Calculated properties

MnCd3 (#123), +1.5% shear strain between [100] and [001] by PBE → mean nearest-neighbour (NN) spacing 2.976 Å, min. Mn–1NN distance 2.976 Å, longest Mn–X distance (X = first-shell neighbor) 3.139 Å
Ta3Cr3N4 (#99), on the lattice of Ta3W3N4 by PBEsol (remark: doubtful) → mean nearest-neighbour (NN) spacing 2.112 Å, average Cr-site bond length (first coordination sphere) 2.141 Å
ordered Sn0.3Ge0.4Si0.3 (#8), -3% biaxial strain in the (001) plane, other dimensions held by r²SCAN → mean nearest-neighbour (NN) spacing 2.429 Å, min. Sn–1NN distance 2.520 Å, longest Sn–X distance (X = first-shell neighbor) 2.745 Å
ordered Hf0.5Zr0.5O2 (#115), +3.6% uniaxial strain along [001], other dimensions held by PBEsol → mean nearest-neighbour (NN) spacing 2.056 Å, min. O–1NN distance 2.050 Å, longest O–X distance (X = first-shell neighbor) 2.062 Å
Co2AgCu (P2/m), +2.25% biaxial strain in the (001) plane, other dimensions held by PBEsol → mean nearest-neighbour (NN) spacing 2.605 Å, min. Cu–1NN distance 2.605 Å, longest Cu–X distance (X = first-shell neighbor) 2.649 Å
SnSi6C3 (Cm), +5.4% shear strain between [100] and [010] by r²SCAN → mean nearest-neighbour (NN) spacing 1.934 Å, min. C–1NN distance 1.681 Å, longest C–X distance (X = first-shell neighbor) 1.933 Å
YIn2N3 (#15), -4.5% biaxial strain in the (001) plane, other dimensions held by r²SCAN → mean nearest-neighbour (NN) spacing 2.256 Å, min. Y–1NN distance 2.305 Å, longest Y–X distance (X = first-shell neighbor) 2.355 Å
ZrS2 (#14), +1.6% biaxial strain in the (010) plane, other dimensions held by PBEsol → mean nearest-neighbour (NN) spacing 2.525 Å, min. S–1NN distance 2.472 Å, longest S–X distance (X = first-shell neighbor) 2.692 Å